DFT results

transition-state theory on rev-vdW-DF2//r²SCAN+rVV10 gives the ligand transfer F* + SiCl(CH3)3 → Cl* + SiF(CH3)3, which hands Cl to a top Si atom (originally bonded to 3 O and 1 F) on a-SiO2 with an areal fluorine density of 4.1×10¹⁴ cm⁻² (1.45 nm² supercell) (remark: r2SCAN+rVV10 missed its lab check on barriers; one patch of a glass that a learned potential made; the surface is metastable, as it has a lower form) a log10 of the rate of crossing the barrier in s⁻¹ (from the gas at 1 Torr, per free site, 150 °C) of -16.6, a log10 of the rate of crossing the barrier in s⁻¹ (from the gas at 1 Torr, per free site, 250 °C) of -13.4, a log10 of the rate of crossing the barrier in s⁻¹ (from the gas at 1 Torr, per free site, 350 °C) of -11.2, a log10 of the rate constant of crossing the barrier in s⁻¹ (from the adsorbed state, 150 °C) of -8.7, a log10 of the rate constant of crossing the barrier in s⁻¹ (from the adsorbed state, 250 °C) of -4.9 and a log10 of the rate constant of crossing the barrier in s⁻¹ (from the adsorbed state, 350 °C) of -2.3.